First-principles data

Q: What does rev-vdW-DF2 give for NH₂ on Ir(111) in the presence of preadsorbed acac (3.1 ligands/nm²) (1.61 nm² cell, acac: acetylacetonate) (remark: this method missed its lab check on clean surfaces; the layer rearranges into a lower form than its reference; the layer has a lower arrangement that the search missed; the search may have missed a lower arrangement of the layer)?
A: The formation energy ΔEf with respect to gaseous NH₃ and H₂ is 0.27 eV.